[HSE] CoGe2 [Fm-3m] (remark: doubtful: it includes the strain energy of another functional's geometry): energy relative to the I4/mcm structure = -55.73 meV/atom
[HISS] SrNbO3 [R-3c] (remark: doubtful: it includes the strain energy of another functional's geometry): energy relative to the I4/mcm structure = 0.64 meV/atom